Simulation summary

Compound	Symmetry	System	Functional	Result	experiment
InAl3N3Sb	Pm	-	r²SCAN	average of the 4 shortest interatomic distances from the Sb site 2.811 angstrom	-
Be2Mg2SeTe3	P-4m2	-	PBEsol	computed min. direct gap 1.851 eV	-
chalcopyrite CuInS2	I-42d	+3% biaxial strain in the (001) plane	LDA	computed band-gap energy 0.00 eV	unstrained CuInS2 (chalcopyrite, I-42d): band gap = 1.53 eV
RuRh2Ag	P3m1	-	PBEsol	cell volume per atom 14.2 Å³ per atom	-